DFT results

* BLaS₃ [C2/m]: DFT-r2SCAN modulus of rigidity 19.5 GPa, elastic modulus (E) 53.0 GPa, Poisson's ratio σ 0.36, calculated density 4.15 g/cm3, bulk modulus (K) 59.4 GPa, universal anisotropy index (5G_V/G_R + K_V/K_R − 6) 10